ZnGa3 (space group P4/mmm), uniaxial strain ∥ [110]: +1.5% by r²SCAN (remark: doubtful) => energy relative to the unstrained cell 1.142 meV/atom
WCo2Zn (space group P4/mmm), ε_biax = -2.4% in the (001) plane by r²SCAN (remark: doubtful) => energy relative to the unstrained cell 13.07 meV/atom
Rb2GeSb2 (space group Ibam) by GGA-PBEsol => formation energy -0.30 eV/atom
Zr3SSe3Te2 (space group Cm) by rev-vdW-DF2 => mean distance from the Zr site to its 6 nearest neighbours 2.745 Å
Ruddlesden-Popper Ba4Zr3S10 (space group I4/mmm), uniaxial strain ∥ [110]: -3% by r²SCAN => volume 26.2 Å³/atom
AuSnSb (space group P213), ε_biax = +2% in the (001) plane by r²SCAN => density of states within about 0.4 eV of the Fermi level 0.406 states/eV per atom, energy relative to the unstrained cell 9.310 meV/atom, mean in-plane stress, positive in tension 2.775 GPa
indium monoselenide, 2D slab, -0.8% uniaxial strain along the shortest lattice vector by PBE0@PBE => theoretical band gap 2.92 eV
CaLaCd (space group I4mm) by GGA-PBEsol => formation energy -0.19 eV/atom